Formula; Space group; Method; Result
PdCa4Ge3; Pmm2; r2SCAN; "plasma frequency 3.08 eV; RMS Fermi velocity 3.96 ×10⁵ m/s; ρλ 24.0 ×10⁻¹⁶ Ω m²; minimum plasma frequency 1.69 eV; highest plasma frequency ωp in any direction 4.45 eV; resistivity × MFP along the best axis 13.1 ×10⁻¹⁶ Ω m²"
RuNi5V2; Pbam; r2SCAN; "plasma frequency 2.45 eV; RMS Fermi velocity 2.70 ×10⁵ m/s; ρλ 27.9 ×10⁻¹⁶ Ω m²; minimum plasma frequency 2.32 eV; highest plasma frequency ωp in any direction 2.53 eV; resistivity × MFP along the best axis 27.1 ×10⁻¹⁶ Ω m²"
Ca3MgAu4; P4/mmm; r2SCAN; "plasma frequency 6.18 eV; RMS Fermi velocity 7.65 ×10⁵ m/s; ρλ 10.9 ×10⁻¹⁶ Ω m²; minimum plasma frequency 5.80 eV; highest plasma frequency ωp in any direction 6.36 eV; resistivity × MFP along the best axis 10.7 ×10⁻¹⁶ Ω m²"
In2HfMg; P4/mmm; r2SCAN; "plasma frequency 4.76 eV; RMS Fermi velocity 6.60 ×10⁵ m/s; ρλ 15.2 ×10⁻¹⁶ Ω m²; minimum plasma frequency 4.64 eV; highest plasma frequency ωp in any direction 5.00 eV; resistivity × MFP along the best axis 13.5 ×10⁻¹⁶ Ω m²"
Fe3MgSr4O12; Im-3m; r2SCAN+U; "plasma frequency 2.83 eV; RMS Fermi velocity 3.61 ×10⁵ m/s; ρλ 26.8 ×10⁻¹⁶ Ω m²; degree of transport spin polarisation 56 %"
Pd5AgSi; P4/mmm; r2SCAN; "plasma frequency 5.28 eV; RMS Fermi velocity 7.10 ×10⁵ m/s; ρλ 13.2 ×10⁻¹⁶ Ω m²; minimum plasma frequency 4.60 eV; highest plasma frequency ωp in any direction 5.58 eV; resistivity × MFP along the best axis 12.1 ×10⁻¹⁶ Ω m²"
Ba2PtRhN2; Pmmm; r2SCAN; "plasma frequency 4.58 eV; RMS Fermi velocity 7.33 ×10⁵ m/s; ρλ 17.6 ×10⁻¹⁶ Ω m²; minimum plasma frequency 1.56 eV; highest plasma frequency ωp in any direction 5.53 eV; resistivity × MFP along the best axis 12.2 ×10⁻¹⁶ Ω m²"
Ni4Ir2Pt3; C2/m; r2SCAN; "plasma frequency 5.46 eV; RMS Fermi velocity 4.05 ×10⁵ m/s; ρλ 7.90 ×10⁻¹⁶ Ω m²; minimum plasma frequency 4.82 eV; highest plasma frequency ωp in any direction 6.29 eV; resistivity × MFP along the best axis 6.14 ×10⁻¹⁶ Ω m²"
IrRhZrSc; F-43m; r2SCAN; "plasma frequency 5.41 eV; RMS Fermi velocity 5.64 ×10⁵ m/s; ρλ 9.91 ×10⁻¹⁶ Ω m²"
ScZr2Fe3; P4/mmm; r2SCAN; "plasma frequency 3.07 eV; RMS Fermi velocity 2.34 ×10⁵ m/s; ρλ 14.7 ×10⁻¹⁶ Ω m²; minimum plasma frequency 1.52 eV; highest plasma frequency ωp in any direction 3.60 eV; resistivity × MFP along the best axis 10.7 ×10⁻¹⁶ Ω m²"
FeCo6Pt; C2/m; r2SCAN; "plasma frequency 6.08 eV; RMS Fermi velocity 4.50 ×10⁵ m/s; ρλ 8.07 ×10⁻¹⁶ Ω m²; minimum plasma frequency 5.98 eV; highest plasma frequency ωp in any direction 6.23 eV; resistivity × MFP along the best axis 6.76 ×10⁻¹⁶ Ω m²"
GaAg2Ca5; I4/mcm; r2SCAN; "plasma frequency 2.57 eV; RMS Fermi velocity 3.42 ×10⁵ m/s; ρλ 27.1 ×10⁻¹⁶ Ω m²; minimum plasma frequency 2.55 eV; highest plasma frequency ωp in any direction 2.58 eV; resistivity × MFP along the best axis 26.3 ×10⁻¹⁶ Ω m²"